DFT results

We ran DFT (PBEsol) on Ag2C2N2SeS (Pm, no. 6) and found that its formation energy is 0.33 eV/atom.
When Zr3Ta4C7 (R3m) (-1.5% biaxial strain in the (0001) plane) is calculated with MACE-MPA-0 (machine-learned potential), the energy relative to the unstrained cell is 10.81 meV/atom and the mean in-plane stress, positive in tension is -9.826 GPa.
We ran DFT (r2SCAN) on CsVBr6 (F-43m, no. 216) (keeping the CsVCl6 lattice) and found that its mean distance to the nearest neighbour is 2.576 Å and its mean distance from the Br site to its first shell of neighbours is 2.431 Å.
We ran DFT (PBEsol) on NbGeO4 (Cmmm, no. 65) ((001) in-plane biaxial strain of +2%) and found that its volume is 10.8 Å³/atom.
When TiAu2 (I4/mmm, no. 139) ((110) in-plane biaxial strain of +1.5%) is calculated with MACE-MPA-0 (machine-learned potential), the energy relative to the unstrained cell is 8.657 meV/atom and the mean in-plane stress, positive in tension is 5.170 GPa.
When GeSiO3 (P2/c, no. 13) (keeping the SnSiO3 lattice) is calculated with hybrid DFT (HSE06), the computed band gap is 4.55 eV.
When ScSH (P-6m2, no. 187) is calculated with QSGW, the computed smallest direct gap is 2.263 eV.
We ran DFT (PBEsol) on TiZrO4 (C2/m) (+3% uniaxial strain along [001]) and found that its volume is 13.4 Å³/atom.